Simulation summary

According to DFT (r2SCAN), Tl2LiMnH6 [P-3m1] has a net spin moment of 0.2 μB per atom. According to DFT (r2SCAN), the (001) surface of Pt3Cu4 [I4/mmm] (12.1 Å film) has a surface energy σ of 1.9 J m-2. At the DFT (r2SCAN) level, a (100) slab of ordered InP0.5As0.5 [Pmn21] (10.6 Å thick layer) shows an ionization potential of 5.2 eV. At the r2SCAN+rVV10 level, K2AuBr5 [C2/m] shows a calculated VBM–CBM gap of 1.1 eV. At the hybrid DFT (HSE06) level, ordered K2AgAuSe1.5S0.5 [Imm2] shows a formation energy of -0.8 eV/atom. According to DFT (PBEsol), ordered Ba0.25Ca0.75Rh2In [R-3m] has a formation energy of -0.3 eV/atom. At the hybrid DFT (HSE06) level, the point defect Cd_Al (next to 6 Al, 3 Co, 2 Rh and 3 Ru) in RuRhCoAl3 [P3m1] (substituted fraction x = 1/18) shows a density of states N(E) averaged over approximately E_F ± 0.4 eV of 0.195 states/eV per atom. At the DFT (PBEsol) level, a (10-10) slab of Ru5Ni [R32] (6.6 Å thick layer) shows a density of states N(E) averaged over approximately E_F ± 0.2 eV of 1.390 states/eV per atom. According to DFT (PBEsol), the (001) surface of Zr2CuSi4 [Cmcm] (3.7 Å film) has an E_vac − E_F of 4.3 eV. According to r2SCAN+rVV10, a sheet of MnSnSe4 [P2/m] (3 layers) has a density of states N(E) averaged over approximately E_F ± 0.2 eV of 0.174 states/eV per atom, a spin polarization near E_F of 38.69 % and a maximum spin magnetic moment on a single atom of 3.409 μ_B. According to PET-OMat-S (machine-learned potential), PtNi8 [I4/mmm] has a G_Hill of 90.32 GPa, an aggregate Young's modulus Y (VRH) of 236.4 GPa, a stiffness matrix element C11 of 350.0 GPa, a stiffness matrix element C12 of 103.2 GPa, a stiffness matrix element C13 of 167.1 GPa and a stiffness matrix element C33 of 281.3 GPa. According to DFT (PBEsol), a neutral Al interstitial in Sc12ZrAl3 [P4/mmm] (32-atom cell) has a density of states N(E) averaged over approximately E_F ± 0.4 eV of 1.200 states/eV per atom.